Simulation summary

crystal; symmetry; case; theory; result
Sr5SnSe6(010) slab; No. 12; 6.5 Å thick; HSE06; electron affinity χ 2.1 eV
Ge2TeSe; No. 123; -; HSE06; calculated energy band gap 0.2 eV
Cs4CuAgAs2; C2/m; -; PET-MAD-S 1.6 (machine-learned potential); formation enthalpy -0.4 eV per atom
Ti2Zn5Sn; Pbam; Zr substituting for Ti, 1 in 8; PBEsol; substitution energy E_sub -0.3 eV